DFT results

1. Ga₄NiCo₂ (I4/mmm): r2SCAN + spin-orbit coupling Co orbital magnetic moment (spin quantization axis along c) 0.039 μB